DFT results

crystal & space group & method & minimum optical phonon frequency ω_min at the Γ point (imaginary modes negative) [cm^-1] \\
\hline
MgHg2ZnS4 & I-42m, no. 121 & HSE06 & 37.04 \\